DFT results

transition-state theory on ωB97M-V//r2SCAN+rVV10 gives the reaction O-H* + HfI4 → O-HfI3* + HI on β-Si3N4(0001) with 6.0 OH and 6.0 NH per nm² (1.50 nm² cell, gas at 10 Pa) (remark: r2SCAN+rVV10 missed its lab check on sticking probabilities; a lower path may exist; includes a surface proton's move; the slab has a lower form) a log10 of the net rate per site in s⁻¹, ignoring competing reactions (150 °C) of -7.1, a log10 of the net rate per site in s⁻¹, ignoring competing reactions (250 °C) of -3.2, a log10 of the net rate per site in s⁻¹, ignoring competing reactions (350 °C) of -1.0 and a log10 of the net rate per site in s⁻¹, ignoring competing reactions (450 °C) of -0.8. transition-state theory on r2SCAN+rVV10 predicts that the reaction PH2(tBu) → C4H10P* + H* (by P-H scission, with the H going to the surface's O, opening one of the surface's Si-O bonds; PH2(tBu) = (tert-butyl)phosphine) on amorphous SiO<sub>2</sub> surface with an OH density of 4.1 nm⁻² (A = 1.45 nm², P = 10 Pa) (remark: this method missed its lab check on sticking probabilities; a lower path may exist; one patch of a glass that a learned potential made; the product can fall back, so it assumes a further step that takes 1 s; the slab has a lower form; with estimated vibrations) has a log10 of the net rate per site in s⁻¹, ignoring competing reactions (150 °C) of -22.0, a log10 of the net rate per site in s⁻¹, ignoring competing reactions (250 °C) of -19.6, a log10 of the net rate per site in s⁻¹, ignoring competing reactions (350 °C) of -18.7 and a log10 of the net rate per site in s⁻¹, ignoring competing reactions (450 °C) of -18.1. transition-state theory on optB88-vdW//r2SCAN+rVV10 predicts that the reaction OH* + ethanedithiol → C2H5S2* + H2O (ethanedithiol = 1,2-ethanedithiol) on amorphous HfO2 with 6.7 OH per nm² (1.19 nm² cell, gas at 10 Pa) (remark: r2SCAN+rVV10 missed its lab check on sticking probabilities; a lower path may exist; one patch of a glass that a learned potential made; the product isn't quite the equation's) has a log10 of the net rate per site in s⁻¹, ignoring competing reactions (150 °C) of 3.5, a log10 of the net rate per site in s⁻¹, ignoring competing reactions (250 °C) of 3.9, a log10 of the net rate per site in s⁻¹, ignoring competing reactions (350 °C) of 3.4 and a log10 of the net rate per site in s⁻¹, ignoring competing reactions (450 °C) of 3.0. transition-state theory on rev-vdW-DF2//r2SCAN+rVV10 gives the reaction Mo(PhEt)2 → C16H19Mo* + H* (by C-H scission; Mo(PhEt)2 = bis(ethylbenzene)molybdenum) at a full inhibitor layer of trimethoxy(propyl)silane (bound by Si(nPr)(OMe)3 → SiC5H13O2* + CH2O* + ½ H2; 2.0 per nm²), less one molecule per cell, on clean Mo(110) (A = 1.54 nm², P = 10 Pa) (remark: not checked against measurements; from a constrained structure, not a true saddle; with estimated vibrations) a log10 of the net rate per site in s⁻¹, ignoring competing reactions (150 °C) of 4.2, a log10 of the net rate per site in s⁻¹, ignoring competing reactions (250 °C) of 4.1 and a log10 of the net rate per site in s⁻¹, ignoring competing reactions (350 °C) of 4.1. transition-state theory on r2SCAN+rVV10 predicts that the reaction MoCp2H2 → MoH2(C5H5)* + C5H5* (MoCp2H2 = bis(cyclopentadienyl)dihydridomolybdenum) at a full inhibitor layer of acetylacetone (enol) (bound by Hacac → C5H7O2* + ½ H2; 3.4 per nm²) on clean (100) surface of TiN (A = 1.78 nm², P = 10 Pa) (remark: not checked against measurements; a structure isn't fully relaxed; from a constrained structure, not a true saddle; the final products' energy is unknown; with estimated vibrations) has a log10 of the net rate per site in s⁻¹, ignoring competing reactions (150 °C) of -55.8, a log10 of the net rate per site in s⁻¹, ignoring competing reactions (250 °C) of -45.3 and a log10 of the net rate per site in s⁻¹, ignoring competing reactions (350 °C) of -38.2. transition-state theory on r2SCAN+rVV10 predicts that the reaction HfCp(NMe2)3 → Hf(C5H5)(NMe2)2* + NMe2* (HfCp(NMe2)3 = (cyclopentadienyl)tris(dimethylamido)hafnium) at a full inhibitor layer of butyl(dimethylamino)dimethylsilane (bound by SiMe2(nBu)(NMe2) → SiC8H20N* + ½ H2; 2.0 per nm²), less one molecule per cell, on clean W(110) (A = 1.48 nm², P = 10 Pa) (remark: not checked against measurements; from a constrained structure, not a true saddle; other bonds change too; the top may be a constrained point on the way into the layer; with estimated vibrations) has a log10 of the net rate per site in s⁻¹, ignoring competing reactions (150 °C) of -2.9, a log10 of the net rate per site in s⁻¹, ignoring competing reactions (250 °C) of -3.7 and a log10 of the net rate per site in s⁻¹, ignoring competing reactions (350 °C) of -4.2. transition-state theory on ωB97M-V//r2SCAN+rVV10 gives the reaction O-H* + Ti(NMe2)4 → O-Ti(NMe2)3* + HNMe2 (Ti(NMe2)4 = tetrakis(dimethylamido)titanium) on amorphous Al2O3 with 7.2 OH per nm² (1.11 nm² cell, gas at 10 Pa) (remark: r2SCAN+rVV10 missed its lab check on sticking probabilities; one patch of a glass that a learned potential made; other bonds change too; the slab has a lower form) a log10 of the net rate per site in s⁻¹, ignoring competing reactions (150 °C) of 4.2, a log10 of the net rate per site in s⁻¹, ignoring competing reactions (250 °C) of 4.0, a log10 of the net rate per site in s⁻¹, ignoring competing reactions (350 °C) of 2.6 and a log10 of the net rate per site in s⁻¹, ignoring competing reactions (450 °C) of 1.3. transition-state theory on optB88-vdW//r2SCAN+rVV10 gives the reaction SiMe2(nBu)(NMe2) → C8H20NSi* + H* (by C-H scission; SiMe2(nBu)(NMe2) = butyl(dimethylamino)dimethylsilane) on clean Ru(0001) (A = 1.01 nm², P = 10 Pa) (remark: r2SCAN+rVV10 missed its lab check on sticking probabilities; assumes that the H is carried off; crowded by its periodic images) a log10 of the net rate per site in s⁻¹, ignoring competing reactions (150 °C) of 4.3, a log10 of the net rate per site in s⁻¹, ignoring competing reactions (250 °C) of 4.3, a log10 of the net rate per site in s⁻¹, ignoring competing reactions (350 °C) of 4.2 and a log10 of the net rate per site in s⁻¹, ignoring competing reactions (450 °C) of 4.0.